DFT results

Calculations on the Al(111)/ML SnS2 contact with r²SCAN+rVV10 with HSE06 band edges (remark: the sheet didn't stay whole; this method failed a lab check: a barrier's change between two contacts, against spectra) yield a Schottky barrier to the conduction band of 0.962 eV and a Schottky barrier to the valence band of 1.502 eV.

Calculations on the Ti2Pd–β-Ga2O3(001) interface with DFT-r2SCAN yield an interfacial energy γ of -2.97 J/m2.